Calculated properties

Q: What does DFT-r2SCAN give for the neutral Ca vacancy (site 3 of 3) in tetragonal Ca₅In (space group P4/mmm, tetragonal) (24-atom simulation cell)?
A: The mean outward shift of the defect site's first shell of neighbours is -0.006 Å and the largest shift of a host atom is 0.035 Å.

Task: estimate the DFT-PBEsol result for a neutral As-on-Sb antisite (next to 4 Ga) in In2Ga5As2Sb5 (space group Imm2) (28-atom cell).
Answer: computed gap between filled and empty levels 0.000 eV

Q: What does rev-vdW-DF2 give for the (110) surface plane of orthorhombic WP (film thickness 8.4 Å)?
A: The work function is 4.85 eV.

Task: estimate the r²SCAN+rVV10 result for a Sr dopant on a La site in monoclinic LaNi₂O₄ (space group C2/c, monoclinic) (1 of 4 replaced).
Answer: net spin moment of the cell 5 μB and largest spin moment on one atom 0.710 μB

Task: estimate the OFR2 result for CaY2Ru (space group P4/mmm).
Answer: density of states within about 0.2 eV of the Fermi level 0.717 states/eV per atom

Task: estimate the DFT-r2SCAN result for an Ir dopant on an Al site in 211 MAX phase Cr₂AlC (1 of 8 replaced) (remark: doubtful: the cells may be in different spin or electronic states, so their differences needn't come from the stated change).
Answer: substitution energy -0.69 eV

Q: What does DFT-PBEsol give for V4SO7 (space group Imm2) (close pair)?
A: The lattice constant a is 6.307 Å, the lattice constant b is 11.62 Å, the lattice constant c is 6.874 Å and the shortest distance between the two S atoms is 2.582 Å.

Q: What does SevenNet-0 (machine-learned potential) give for monoclinic VCo₂Ni₃ (space group Cm, monoclinic)?
A: The shear modulus (Hill average) is 56.45 GPa, the Young's modulus (Hill average) is 152.4 GPa, the highest zone-centre vibration of the computed cell is 278.4 cm⁻¹, the energy of mixing from VNi5 and VCo5 in the C2/m structure is 32.95 meV/atom, the Poisson's ratio (Hill average) is 0.350 and the longitudinal speed of sound in a polycrystal is 5.290 km/s.

Task: estimate the DFT-HSE06 result for the neutral K vacancy in cubic KBaCoH₆ (space group F4̄3m, cubic) (36-atom cell, μi = μi(pure element)) (remark: doubtful: it includes the strain energy of another functional's geometry).
Answer: formation energy 3.43 eV

Task: estimate the MGGAC result for hexagonal ZrNi₆Si₄ (space group P6̄m2, hexagonal) (remark: doubtful: the average over energy may be far from the value at the Fermi level itself, and can even change the other way).
Answer: density of states within about 0.4 eV of the Fermi level 0.482 states/eV per atom

Task: estimate the DFT-HSE06 result for the (100) surface plane of tetragonal CaRh₂Si₂ (space group I4/mmm, tetragonal) (film thickness 6.1 Å) (remark: doubtful: it includes the strain energy of another functional's geometry).
Answer: surface energy 1.78 J/m2

Task: estimate the HISS result for the neutral Sc vacancy (site 3 of 3) in monoclinic Sc₂GeO₅ (space group C2/c, monoclinic) (48-atom simulation cell).
Answer: computed gap between filled and empty levels 3.353 eV, net spin moment of the cell 3 μB and largest spin moment on one atom 0.865 μB